compound; symmetry; case; functional; remark; result
CoSi2; P-3m1, No. 164; with the lattice vectors of CoGe2; PBEsol; -; "density of electronic states g(E) within roughly 0.2 eV on either side of the Fermi level 0.653 states/eV per atom; maximum spin magnetic moment on a single atom 0.000 μ_B"
Sr3O2Se; P-3m1, No. 164; -; WC; -; formation energy -2.43 eV/atom
ErP; Fm-3m, No. 225; -; PBEsol; without LO-TO splitting; highest Γ-point phonon frequency 242 cm^-1
PtSnS4; P-3m1, No. 164; biaxial ε∥ = -1%, (0001) plane; GW (G0W0@PBE); -; theoretical smallest direct gap 2.066 eV